Calculated properties

* a-InGaZnO (In:Ga:Zn = 3:2:1), Ga atom (with a share of the trapped electrons; neighbours O at 1.88, 1.90 and 1.94 Å; H at 1.96 Å; nearest metal In at 2.74 Å; 1.61 Å from the defect) at an O vacancy holding one H (charge -1; as H on metal; the missing O was bonded to 2 In and 2 Ga; nearest metals Ga at 1.6 Å, In at 2.1 Å, Ga at 2.2 Å, In at 2.8 Å and Zn at 3.4 Å): HSE06 ΔSCF on r2SCAN geometries (remark: not checked against measurements; a learned potential made the glass; it may ionize in a larger cell; metals trap two of the electrons, and in HSE06 such forms are almost never as stable as charge +1; without the cell's charged background, about 0.2 eV higher per unit of positive charge) Ga 2p XPS binding energy shift vs. the mean over Ga atoms in the defect-free film -0.45 eV
* amorphous InGaO_x (In/Ga = 2/1), metal atom (of those within 4 Å) whose 1s level changes most at an O vacancy (charge +2): r2SCAN ΔSCF (remark: not checked against measurements; a learned potential made the glass; without the cell's charged background, about 0.2 eV higher per unit of positive charge; some sites aren't minima in HSE06; some sites include a lasting rearrangement of the glass) Ga 2p binding energy minus its mean value in the defect-free film (averaged over 14 Ga sites) 0.25 eV, lower end of the range of Ga 2p binding-energy shifts ΔE_b at 14 Ga sites (zero at the Ga mean of the film without defects) -0.19 eV, Ga 2p BE shift vs. the defect-free film's Ga mean (highest of 14 sites occupied by Ga) 0.63 eV
* a-InGaZnO (In:Ga:Zn = 2:3:1), Ga atom (with a share of the trapped electrons; neighbours O at 1.85, 1.85 and 1.94 Å; nearest metal In at 2.70 Å; 1.68 Å from the defect) at an O vacancy with one H 2.5 Å away (charge -1; as H on metal; the missing O was bonded to 2 In, 1 Ga and 1 Zn; the metals nearest to the vacant site are In at 1.6 Å, Ga at 1.7 Å, Zn at 2.3 Å, In at 2.6 Å and In at 3.5 Å): LAK ΔSCF on r2SCAN geometries (remark: not checked against measurements; a learned potential made the glass; metals trap two of the electrons, and in HSE06 such forms are almost never as stable as charge +1; without the cell's charged background, about 0.2 eV higher per unit of positive charge) Ga 2p XPS binding energy shift vs. the mean over Ga atoms in the defect-free film -0.91 eV
* amorphous-phase Ga2O3, Ga atom (neighbours O at 1.77, 1.84, 1.89 and 1.93 Å; nearest metal Ga at 3.11 Å; 2.41 Å from the defect) at interstitial H (charge +1; as a hydroxyl; nearest metals Ga at 2.4 Å, Ga at 2.5 Å, Ga at 2.7 Å, Ga at 3.0 Å and Ga at 3.5 Å): LAK ΔSCF on r2SCAN geometries (remark: not checked against measurements; a learned potential made the glass; includes a lasting rearrangement of the glass; without the cell's charged background, about 0.2 eV higher per unit of positive charge) Ga 2p XPS binding energy shift vs. the mean over Ga atoms in the defect-free film -0.31 eV
* amorphous InGaO_x (In/Ga = 1/5), Ga atom (with a share of the trapped electrons; neighbours O at 1.91, 1.99 and 2.03 Å; H at 1.72 Å; nearest metal In at 2.75 Å; 1.72 Å from the defect) at an O vacancy holding one H (charge -1; as H on metal; the missing O was bonded to 1 In and 2 Ga; nearest metals In at 1.9 Å, Ga at 2.0 Å, Ga at 2.8 Å, Ga at 3.5 Å and Ga at 3.6 Å): LAK ΔSCF on r2SCAN geometries (remark: not checked against measurements; a learned potential made the glass; it may ionize in a larger cell; metals trap two of the electrons, and in HSE06 such forms are almost never as stable as charge +1; without the cell's charged background, about 0.2 eV higher per unit of positive charge) Ga 2p XPS binding energy shift vs. the mean over Ga atoms in the defect-free film -0.72 eV
* 4H-SiC (P63mc), Ga on Si's site next to interstitial C, 4H polytype, charge -1, on the Si site with 4 C at 1.88 to 1.89 Å and the C site with 4 Si at 1.88 to 1.90 Å, atom: Ga with 5 C at 1.97 to 2.15 Å, part of the defect: r2SCAN ΔSCF (remark: such values missed their lab check, which had only other elements) Ga 2p core-level binding energy shift relative to substitutional Ga on the Si site in charge state -1 0.62 eV, initial-state component of the Ga 2p XPS chemical shift, referenced to gallium substituting for silicon in the -1 charge state 0.65 eV, Ga 2p XPS shift due to final-state effects (referenced to gallium substituting for silicon in the -1 charge state) -0.03 eV
* coherent epitaxial film of Al0.25Ga0.75N on the (0001) surface of GaN, Ga atom (bonded to 3 N at 1.86 to 1.87 Å; 2.4 Å from the defect's centre; 4.3 Å into the GaN from the interface at the N face (000-1) of GaN) at an N vacancy (charge +3; 3.6 Å into the GaN from the interface at the N face (000-1) of GaN) in a stack: PBEsol ΔSCF on HSE06 geometries (remark: atoms' shifts narrowly missed their lab check; one small model of the interface; the alloy is an ordered stand-in; a final state kept from drawing electrons into an empty level) Ga 2p CLS vs. the mean BE in the defect-free GaN interior 1.67 eV, initial-state term of the Ga 2p XPS chemical shift, measured from the mean peak position within the GaN layer of the defect-free model 1.89 eV, Ga 2p final-state shift vs. the average peak position in the interior of the pristine GaN -0.22 eV
* amorphous In-Ga oxide (In:Ga = 1:2), Ga atom (neighbours O at 1.83, 1.83 and 1.84 Å; H at 1.60 Å; nearest metal Ga at 3.10 Å; 1.6 Å from the defect) at an O vacancy holding one H (charge +1; as H on metal; the missing O was bonded to 1 In and 2 Ga; nearest metals Ga at 1.7 Å, In at 2.0 Å, Ga at 2.6 Å, Ga at 3.3 Å and In at 3.4 Å): HSE06 ΔSCF on r2SCAN geometries (remark: not checked against measurements; a learned potential made the glass; without the cell's charged background, about 0.2 eV higher per unit of positive charge) Ga 2p XPS binding energy shift vs. the mean over Ga atoms in the defect-free film 0.10 eV
* amorphous GaZnO_x (Ga/Zn = 5/1), Ga atom (with a share of the trapped electrons; neighbours O at 1.85, 1.91 and 1.97 Å; nearest metal Ga at 2.40 Å; 1.56 Å from the defect) at an O vacancy with one H 2.2 Å away (charge -1; as H on metal; the missing O was bonded to 2 Ga and 1 Zn; the metals nearest to the vacant site are Ga at 1.4 Å, Ga at 1.6 Å, Zn at 2.4 Å, Ga at 2.7 Å and Zn at 3.1 Å): r2SCAN ΔSCF (remark: not checked against measurements; a learned potential made the glass; metals trap two of the electrons; without the cell's charged background, about 0.2 eV higher per unit of positive charge) Ga 2p XPS binding energy shift vs. the mean over Ga atoms in the defect-free film -0.51 eV
* amorphous GaZnO_x (Ga/Zn = 2/1), Ga atom (neighbours O at 1.84, 1.86 and 1.89 Å; H at 1.56 Å; nearest metal Ga at 2.78 Å; 1.56 Å from the defect) at an O vacancy holding one H (charge -1; as H on metal; the missing O was bonded to 3 Ga; nearest metals Ga at 1.2 Å, Ga at 1.8 Å, Ga at 2.8 Å, Ga at 2.9 Å and Zn at 3.5 Å): r2SCAN ΔSCF (remark: not checked against measurements; a learned potential made the glass; metals trap two of the electrons; without the cell's charged background, about 0.2 eV higher per unit of positive charge) Ga 2p XPS binding energy shift vs. the mean over Ga atoms in the defect-free film -0.45 eV
* ZB gallium arsenide, Bi_Ga defect, charge +2, atom: Ga with 4 As at 2.44 to 2.48 Å, 4.1 Å from the defect: HSE06 ΔSCF on r2SCAN geometries (remark: such values missed their lab check, which had only other elements; one k-point can split like atoms by about 0.3 eV) Ga 2p core-level shift relative to the perfect crystal 0.52 eV
* a-InGaZnO4 at a low density of 4.75 g/cm³, Ga atom (with a share of the trapped electrons; neighbours O at 1.82, 1.86 and 1.91 Å; nearest metal In at 2.63 Å; 1.71 Å from the defect) at an O vacancy (charge 0; the missing O was bonded to 2 In and 1 Ga; nearest metals In at 1.5 Å, Ga at 1.7 Å, Zn at 2.5 Å, In at 2.7 Å and Ga at 3.0 Å): r2SCAN ΔSCF (remark: not checked against measurements; a learned potential made the glass; includes a lasting rearrangement of the glass) Ga 2p XPS binding energy shift vs. the mean over Ga atoms in the defect-free film -0.29 eV
* all-amorphous HfO2-on-InGa3Zn2O8 stack, Ga atom (bonded to 2 O at 1.83 to 1.85 Å and 2 N at 1.87 to 1.99 Å; bonded to the added N; 1.0 Å into the amorphous InGa3Zn2O8 from the interface) at an O vacancy with 2 N in place of 2 O beside it (charge 0; 0.2 Å into the amorphous InGa3Zn2O8 from the interface) in a stack: HSE06 ΔSCF (remark: atoms' shifts narrowly missed their lab check; one small model of the interface; includes a wider rearrangement of the stack; atoms move off their sites) defect-induced shift in the Ga 2p binding energy of the same atom -0.45 eV
* (1-100) GaN capped with SiO2, Ga atom (bonded to 1 H at 1.54 Å and 3 N at 1.97 to 2.01 Å; bonded to the added H; 0.7 Å into the GaN from the interface) at an N vacancy with added 2 H (charge 0; spin moment 1 μB; 0.3 Å into the amorphous SiO2 from the interface) in a stack: r2SCAN ΔSCF on HSE06 geometries (remark: atoms' shifts narrowly missed their lab check; one small model of the interface; the mean of any spin-split line; atoms move off their sites; a lower structure may be missing) Ga 2p CLS vs. the mean BE in the defect-free GaN interior -0.16 eV
* wurtzite gallium nitride, Sc_Ga–H_i complex, charge -1, atom: Ga with 1 H at 1.85 Å and 4 N at 1.95 to 2.02 Å, 1.9 Å from the defect: r2SCAN ΔSCF (remark: such values missed their lab check, which had only other elements) Ga 2p core-level shift relative to the perfect crystal -0.71 eV, initial-state contribution to the Ga 2p core-level shift relative to the perfect crystal -0.68 eV, final-state contribution to the Ga 2p core-level shift relative to the perfect crystal -0.03 eV
* amorphous In-Ga oxide (In:Ga = 1:1), Ga atom (neighbours O at 1.82, 1.83, 1.88 and 1.90 Å; nearest metal Ga at 2.84 Å; 2.56 Å from the defect) at interstitial H (charge +1; as a hydroxyl; nearest metals Ga at 2.4 Å, Ga at 2.5 Å, Ga at 2.5 Å, Ga at 2.6 Å and In at 3.2 Å): HSE06 ΔSCF on r2SCAN geometries (remark: not checked against measurements; a learned potential made the glass; without the cell's charged background, about 0.2 eV higher per unit of positive charge) Ga 2p XPS binding energy shift vs. the mean over Ga atoms in the defect-free film 0.19 eV
* amorphous GaZnO_x (Ga/Zn = 1/1), Ga atom (neighbours O at 1.81, 1.83 and 1.94 Å; H at 1.61 Å; nearest metal Ga at 3.05 Å; 1.61 Å from the defect) at an O vacancy holding two H (charge 0; as two H on metals; the missing O was bonded to 1 Ga and 2 Zn; nearest metals Ga at 1.8 Å, Zn at 2.0 Å, Zn at 2.1 Å, Zn at 2.8 Å and Zn at 3.7 Å): HSE06 ΔSCF on r2SCAN geometries (remark: not checked against measurements; a learned potential made the glass) Ga 2p XPS binding energy shift vs. the mean over Ga atoms in the defect-free film 0.33 eV
* zinc-blende GaP (F-43m), Cd on Ga's site next to a vacancy of P, charge 0, atom: Ga with 3 P at 2.36 to 2.37 Å and 1 Cd at 3.12 Å, 2.3 Å from the defect: r2SCAN ΔSCF (remark: such values missed their lab check, which had only other elements; one k-point can split like atoms by about 0.3 eV; less sure, as charge may have moved towards the hole) Ga 2p core-level shift relative to the perfect crystal 0.03 eV, final-state contribution to the Ga 2p core-level shift relative to the perfect crystal -0.24 eV